Computed values

| Formula | System | Method | Remark | Elastic constant C11 [GPa] | Elastic constant C12 [GPa] | Elastic constant C13 [GPa] | Elastic constant C33 [GPa] | Elastic constant C44 [GPa] |
|---|---|---|---|---|---|---|---|---|
| wurtzite AlN with In on 4.17% of the cation sites and La on 4.17% of the cation sites | stress-free, one quasi-random Al44In2La2N48 cell, single domain | DFT (r2SCAN) | not checked against measurements | 357 | 134 | 106 | 354 | 104 |